Simulation summary

According to DFT (r2SCAN), ordered GaP0.4As0.2Sb0.4 [I-4m2] has a crystal density of 5.049 g/cm³, an average nearest-neighbor distance ⟨d_NN⟩ of 2.476 Å, an a of 4.081 Å, a length of lattice vector c of 28.78 Å and an average Ga-site bond length (4 nearest neighbors) of 2.500 Å.
At the DFT (LDA) level, CsSrH2F [P4/mmm] (remark: without LO-TO splitting) shows a maximum zone-center phonon frequency (no LO-TO splitting) of 1139 cm⁻¹.
At the DFT-PBEsol level, Ru3Al2Si [P4/mmm] (lattice fixed to that of Co3Al2Si) shows a lowest zone-centre optic mode frequency (negative when imaginary) of 155.6 cm⁻¹.
According to DFT (r2SCAN), Nb5Pd [Cmmm] (+2% isotropic strain within the (010) plane) has a calculated band gap E_g of 0.00 eV.
According to DFT (r2SCAN), Pt2CdGa [P4/mmm] has an intrinsic resistivity at 300 K of 6.8 uOhm cm.
According to DFT (r2SCAN), ordered In0.6Al0.4As [Imm2] has an electron effective mass of 0.07 m_e.
At the PET-OMat-S (machine-learned potential) level, zinc silicon nitride [I-42d] shows a cell volume per atom of 10.5 Å3/atom.
At the DFT-PBEsol level, thallium arsenic selenide [R3m] (at p = 1.5 GPa) (remark: without LO-TO splitting) shows a maximum zone-center phonon frequency (no LO-TO splitting) of 235 cm⁻¹.
At the DFT (LDA) level, CaLaNi2Si4 [Amm2] (+3% biaxial strain in the (100) plane, other dimensions held) shows a D(E) averaged from about 0.2 eV below to about 0.2 eV above E_F of 0.449 states/eV per atom.
According to DFT (r2SCAN), Ba2MgAs2 [Cmc2_1] has a m_h* (harmonic average over directions) of 0.460 m_e.
At the r2SCAN+rVV10 level, Ga5NP4 [Imm2] shows a cell volume per atom of 18.0 Å3/atom.
At the PET-OMat-S (machine-learned potential) level, LuScB2O6 [R-3] (under uniaxial strain of +0.5% in the [0001] direction) shows a lowest zone-centre optic mode frequency (negative when imaginary) of 135.1 cm⁻¹.
At the PBEsol+DMFT level, ZrRuZn2 [P4/mmm] (lattice fixed to that of ZrRuAu2) shows a maximum PM-phase persistent d-shell moment of 0.113 μ_B, a largest instantaneous d-shell magnetic moment of 1.470 μ_B and an effective mass enhancement of 1.088.
At the DFT-PBEsol level, BaLa2ZnSe5 [I4/mcm] (lattice fixed to that of BaLa2ZnS5) (remark: doubtful) shows a static dielectric constant ε_0 of 17.7.
According to DFT (r2SCAN), Cs3La3Te5S [Cm] (remark: doubtful) has a m_h* (harmonic average over directions) of 0.862 m_e.
At the DFT-PBEsol level, In4HfO8 [C2/m] shows a lowest zone-centre optic mode frequency (negative when imaginary) of 59.66 cm⁻¹, an average high-frequency dielectric constant of 4.477 and a directionally averaged long-wavelength refractive index of 2.116.
According to DFT-PBEsol, B31 nickel monosilicide (uniaxial ε_[100] = +2%, ε_⊥ = 0) has a D(E) averaged from about 0.2 eV below to about 0.2 eV above E_F of 0.248 states/eV per atom, a strain energy of 4.400 meV atom⁻¹ and a uniaxial stress (tension positive) of 5.963 GPa.
At the r2SCAN-L level, YNi3Zn2 [Cmmm] shows a calculated band gap E_g of 0.00 eV.
According to hybrid DFT (HSE06), TiPdNiAl [F-43m] has a D(E) averaged from about 0.2 eV below to about 0.2 eV above E_F of 0.635 states/eV per atom and a mean magnitude of the group velocity on the Fermi surface of 4.145 10⁵ m/s.
According to r2SCAN+D3(BJ), tin sesquioxide [P2_1/c] (-0.75% isotropic strain within the (001) plane) has a cell volume per atom of 13.7 Å3/atom.
According to DFT (r2SCAN), PdTl2Cl6 [Fm-3m] has a cell volume per atom of 26.3 Å3/atom.
At the B3LYP level, CaGaAlS4 [Cmcm] shows a calculated direct gap E_g,dir of 3.212 eV.
According to DSH, brownmillerite Sr2In2O5 [Ima2] (under uniaxial strain of +1.6% in the [100] direction) has a calculated direct gap E_g,dir of 3.542 eV.
At the optB88-vdW level, Cu3Ga [Pm-3m] shows a lowest zone-centre optic mode frequency (negative when imaginary) of 138.9 cm⁻¹.